DFT results

With HISS, we obtain for Rh3Ni3Ru2Al8 in P4/mmm a theoretical band gap of 0.00 eV.
Calculations on FeCo2Ni2 in R3m with HSEsol yield a theoretical band gap of 0.00 eV.
With HSE12s, we obtain for Ba4CrCuF12 in C2/m a theoretical band gap of 3.85 eV.
With AM05, we obtain for ScNbCo4 in F-43m a theoretical band gap of 0.00 eV.